Computed values

Al3NiPt2 in #69 by DFT (PBEsol) → calculated band gap 0.00 eV
C4Cl6Ge2O4Ru in #14 by optPBE-vdW → calculated band gap 3.18 eV
B19 TiPt in Pmma, +1% biaxial strain in the (100) plane by r2SCAN meta-GGA → calculated band gap 0.00 eV
CoNiAgCu in Pmm2 by HSE06 hybrid DFT → calculated band gap 0.00 eV